First-principles data

Q: What does PBE0-D3(BJ)//ωB97X-D3(BJ) give for the gas-phase electron-impact dissociative ionization e + Fe(C<sub>2</sub>H<sub>4</sub>)(CO)<sub>4</sub> → Fe(CO)<sub>4</sub>⁺ + C<sub>2</sub>H<sub>4</sub> + 2e (remark: not checked against measurements; the double hybrid and the other functionals disagree; a ground state's spin is unsure)?
A: The thermodynamic threshold (T = 0 K) is 8.44 eV.

Q: What does RPBE//rev-vdW-DF2 give for the dissociation of adsorbed Ta(CH₃O)₃ into adsorbed Ta(CH₃O)₂ and CH₃O on the Al-terminated Al₃Ta(110) surface (remark: this method puts whole depositions too far uphill)?
A: The ΔE<sub>rxn</sub> (species adsorbed separately) is 0.09 eV.

Q: What does scalar-relativistic ωB97M-V give for an isolated pair of neutral Co and Nb atoms (lowest electronic state found, relative to the separate atoms) (remark: not checked against measurements)?
A: The E<sub>int</sub> at R = 0.6 Å is 985.3 eV, the E<sub>int</sub> at R = 0.7 Å is 531.0 eV, the E<sub>int</sub> at R = 0.8 Å is 293.0 eV, the E<sub>int</sub> at R = 0.9 Å is 167.8 eV, the E<sub>int</sub> at R = 1 Å is 98.47 eV and the E<sub>int</sub> at R = 1.1 Å is 57.76 eV.

Task: estimate the r2SCAN+rVV10 result for a free-standing slab model of the (010) surface of polar orthorhombic Pmn2_1 HfO<sub>2</sub> containing 8 cation layers (indexed on a 3.4 × 5.1 × 3.8 Å cell, bare) (remark: not checked against measurements; it may have no barrier to the lower form; only metastable; the k-mesh can miss a band edge).
Answer: ionisation energy I (mean of top and bottom faces) 8.23 eV, electron affinity χ (two-surface average) 3.58 eV and calculated E<sub>gap</sub> (counting any surface states) 4.65 eV

Q: What does HSE06 on r2SCAN+rVV10 geometries give for tetragonal Hf<sub>0.5</sub>Zr<sub>0.5</sub>O<sub>2</sub> in P42/nmc with Si at 3.12% of the cation sites and uncompensated O vacancies at 1.56% of the O sites (stress-free, one quasi-random Zr16Hf15SiO63 cell) (remark: not checked against measurements)?
A: The calculated E<sub>gap</sub> (counting any defect levels) is 2.21 eV.

Q: What does ωB97M-V//ωB97X-D3(BJ) give for gaseous POCl (name: chlorooxophosphorus)?
A: The O 2p character of the vertically ionized orbital is 41 %, the Cl 3p character of the vertically ionized orbital is 26 %, the P 3s character of the vertically ionized orbital is 17 %, the P 3p character of the vertically ionized orbital is 12 % and the RMS radius of the orbital vacated by vertical ionization is 1.7 angstrom.

Task: estimate the PBEsol + a wind-force scattering model result for the jump of one solute Hf atom into a neighboring Nb vacancy in Nb (space group Im-3m) (2.86 Å jump with fractional vector 0.5, 0.5, 0.5) (remark: the same calculation in r2SCAN missed its lab check; its sign is often wrong in transition metals).
Answer: electron-wind coefficient K = Z*<sub>wind</sub> ρ for current along the jump (negative for a push along the electron flow) 72 μΩ·cm

Task: estimate the a collision-limit estimate on PBE0-D3(BJ) with Lindemann falloff result for the gas-phase reaction Ru(dmpd)2 → Ru(dmpd) + dmpd (dmpd: 2,4-dimethylpentadienyl) (remark: not checked against measurements).
Answer: log k upper limit (base 10, k in s⁻¹) at 300 °C and 100 Pa N<sub>2</sub> -17.4

Task: estimate the HSE06 on r2SCAN geometries result for an In atom (neighbours O at 2.09, 2.10, 2.15, 2.23 and 2.47 Å; nearest metal Ga at 3.27 Å; 4.6 Å from the defect) at an O vacancy (charge +1; the missing O was bonded to 4 Ga; nearest metals Ga at 1.9 Å, Ga at 2.1 Å, Ga at 2.4 Å, Ga at 2.4 Å and Ga at 3.2 Å) in a-In-Ga-O (cation ratio In:Ga = 1:5) (remark: a learned potential made the glass; this form is never the stable one in HSE06).
Answer: site-projected s spin magnetisation (PAW sphere) 0.003 electrons, on-site p spin magnetisation within the PAW radius 0.002 electrons and d component of the site-projected spin magnetisation (PAW sphere) 0.000 electrons

Q: What does RPBE//rev-vdW-DF2 give for the reaction HF* → F* + H* on Si-terminated hexagonal MoSi2(10-11) (remark: not checked against measurements)?
A: The ΔE<sub>rxn</sub> (species adsorbed separately) is -1.22 eV.

Q: What does LAK ΔSCF on r2SCAN geometries give for a Zn atom (neighbours O at 1.92, 1.95 and 1.98 Å; H at 1.74 Å; nearest metal In at 3.21 Å; 1.74 Å from the defect) at an O vacancy holding two H (charge 0; as two H on metals; the missing O was bonded to 3 In and 1 Zn; nearest metals In at 2.0 Å, In at 2.5 Å, Zn at 2.5 Å, In at 2.7 Å and In at 2.8 Å) in amorphous In-Ga-Zn-O (In:Ga:Zn = 5:1:3) (remark: not checked against measurements; a learned potential made the glass; includes a lasting rearrangement of the glass)?
A: The core-electron binding energy shift ΔCEBE of Zn 2p from the Zn mean in the defect-free film is -0.09 eV.

Q: What does RPBE give for Rh/Rh(111), single adatom at an A-type step with alternating Rh and W edge atoms (remark: the added element's arrangement is assumed)?
A: The E(step foot) − E(terrace) is -1.428 eV.

Q: What does ωB97X-D3(BJ) give for the transition state of the gas-phase reaction Ru(C2H5)Cp(CO)2 + SiCl(OSiH3)3 → RuCpCl(CO)2 + Si(OSiH3)3(CH2CH3) (singlet path, step 1 of 2; second reactant: a molecular model of a chloride; surface modeled: silica)?
A: The magnitude of the imaginary wavenumber is 254 cm^-1, the r(H–Si) for the extra bond linking the two reactants is 1.88 angstrom, the H-Si MBO (additional reactant–reactant bond) is 0.21 and the sum of Hirshfeld charges on the atoms of the first reactant is 0.34 e.

Task: estimate the DD-r2SCAN result for a defect pair of a Si-for-Y substitution and H in an interstitial position in cubic Y<sub>2</sub>O<sub>3</sub> (in its lowest form at each charge) (remark: not checked against measurements).
Answer: lowest eigenvalue of the elastic dipole tensor in charge state +2, with the Fermi level at the VBM (positive for lattice expansion) -12.2 eV, elastic dipole P<sub>mid</sub> (intermediate eigenvalue, positive for outward expansion of the crystal), charge +2, E<sub>F</sub> = VBM -9.5 eV and largest principal elastic dipole component, q = +2, Fermi level referenced to and set at the VBM (positive sign for lattice dilation) -6.1 eV

Q: What does DFT (PBEsol) give for the 180° domain wall on (21-30) in wurtzite GaP (an IDB* with a kink every 2½ cells, whose step moves those kinks) (remark: not checked against measurements)?
A: The wall energy is 272.3 mJ/m², the activation energy per unit area for moving the entire domain wall one step is 186.7 mJ/m² and the polarisation change across the domain wall is 189.0 μC/cm².

Task: estimate the ωB97M-V/SMD//B3LYP-D4 result for silicon–carbon bond cleavage by HF under aqueous conditions for SiC or SiCO modeled as the cluster Si(OH)F<sub>2</sub>-CH<sub>2</sub>SiH<sub>3</sub> (3 further explicit waters, etchant at 1 mol/L, associative path) (remark: this method missed its lab check).
Answer: Gibbs free energy of association of the separated reactants into the reactant complex at 25 °C 21.8 kJ mol⁻¹, ΔG‡(TS1) relative to separated reactants (Si–F formation + 2 H transfers, 25 °C) 48.3 kJ mol⁻¹, Gibbs free energy of the intermediate (adduct) relative to the separated reactants at 25 °C 22.9 kJ mol⁻¹, ΔG<sub>TS2</sub> relative to the free reactants (Si-C breaking with H transfer, T = 25 °C) 146.4 kJ mol⁻¹ and product-complex free energy at 25 °C, referenced to the free reactants -55.3 kJ mol⁻¹